Calculated properties

| formula | symmetry | system | functional | remark | result |
|---|---|---|---|---|---|
| CsCl-type RuSi | - | - | PBE | doubtful | density of states N(E) averaged over approximately EF ± 0.4 eV 0.155 states/eV per atom |
| IrO2 | P42/mnm | neutral O vacancy (V_O), Ir-rich limit, 24-atom supercell | PBEsol | - | ΔEf 2.25 eV |
| Sc2Al5InO12 | R3 | - | PBE | doubtful: it includes the strain energy of another functional's geometry | formation energy referenced to the R3 phases of ScIn3O6 and ScAl3O6 24.31 meV atom⁻¹ |
| Sc3In2N5 | Immm | (010)-oriented surface, 4.6-Å-thick slab | PBE | - | average nearest-neighbor distance ⟨dNN⟩ 2.197 angstrom; separation of the film's two opposite outermost atomic planes 2.409 angstrom; shortest nearest-neighbor distance 2.104 angstrom |
| KNaPb7 | P3m1 | - | LDA | - | mean atomic volume 32.5 Å³/atom |
| alpha-Sr2CrO4 | - | (001)-oriented surface, 12.5-Å-thick slab | PBEsol | - | workfunction 2.52 eV |
| MnFe2NiB2 | Fmm2 | substitutional Cu impurity at the Mn site (Cu_Mn), substitution level 1/6 | PBEsol | - | lattice constant a 4.176 angstrom; cell length b 7.067 angstrom; c-axis length 7.063 angstrom; mean dopant–neighbour distance over the 15 closest atoms 2.470 angstrom; volume change per atom -0.086 % |
| ZrV2Si6 | C222 | - | MACE-MPA-0 (machine-learned potential) | - | compression modulus 170 GPa |
| Mg2PCl | P3m1 | (11-20) surface, 7.9 Å film | HSE06@PBE | - | CBM depth below vacuum 3.20 eV |
| Ba2LaTaO6 | R-3 | F substituting for O, 4.17% F | PBEsol | - | theoretical largest energy gap near the Fermi level 3.717 eV; theoretical E_gap (HOMO-LUMO) 0.000 eV |
| InAlAsSb | R3m | - | WC | - | density of states N(E) averaged over approximately EF ± 0.4 eV 0.056 states/eV per atom |
| MnFeNi2 | Pmmm | (110)-oriented surface, 6.0-Å-thick slab | PBEsol | not the ground state | density of states N(E) averaged over approximately EF ± 0.2 eV 1.186 states/eV per atom; spin polarisation of the electronic states near the Fermi level -23.07 %; maximum site-projected spin moment 3.426 μB |